When randomly distributed substitutional Sb on W sites in wolfram (Im-3m) (defect-to-lattice-site ratio 12.0:100) is calculated with GGA-PBEsol, the typical dNN(Sb–Sb) is 3.11 Å, the typical distance d(Sb–W) to the closest W atom is 2.73 Å and the typical dNN(W–W) is 2.68 Å.